According to LDA, Pb2Se3TeZn2 (#6) has a mh* (harmonic average over directions) of 0.626 m0. According to r²SCAN, GeSiTa2Y2 (#99) (remark: doubtful) has an in-plane Drude plasma frequency of 2.945 eV.